Simulation summary

## Na2Ga2GeSe6 [Fdd2]
HSE results
calculated widest gap near the Fermi level: 2.833 eV
calculated gap between filled and empty levels: 2.833 eV

## Zr4Al [I4/m], (110) surface, 19.8 Å film
DFT-LDA results
calculated band gap: 0.00 eV

## Ni3Cu3S8 [R-3m], Au substituting for Cu (6-fold site), 1 in 6
HSE results
substitution energy: 0.76 eV

## Rb4K2Fe2O5 [Cm], Ba substituting for K, 1 in 4
GGA-PBEsol results
substitution energy: -0.39 eV

## monoclinic Br3Cs2I [No. 8]
HSE results
remark: doubtful: the cell and its end members may not have kept one structure
energy of mixing from CsBr2 and CsI2 in the C2/m structure: -44.60 meV/atom

## hexagonal Al5Ba3 [No. 194], point defect V_Ba× (14-fold site), 32-atom host supercell, Al-rich regime
HSE results
remark: doubtful: it includes the strain energy of another functional's geometry
formation energy: 1.53 eV

## tetragonal AuMnZn2 [No. 119]
r²SCAN results
lattice constant a: 4.053 Å
lattice constant c: 7.326 Å
density: 10.56 g/cm³
mean distance to the nearest neighbour: 2.731 Å
shortest distance between two atoms: 2.731 Å

## tetragonal Rh3Ru [No. 123]
r²SCAN results
volume: 13.7 Å³ per atom

## Pd3Cu7 [C2/m]
HISS results
calculated band gap: 0.00 eV

## tetragonal CuY3 [No. 123]
DFT-LDA results
density of states within about 0.2 eV of the Fermi level: 1.372 states/eV per atom
mean Fermi velocity: 2.411 10⁵ m/s

## MoWPd2Pt2 [Pmm2]
PET-OMat-S (machine-learned potential) results
volume: 15.3 Å³ per atom

## tetragonal Au2Nb2V [No. 139]
r²SCAN results
density of states within about 0.4 eV of the Fermi level: 0.697 states/eV per atom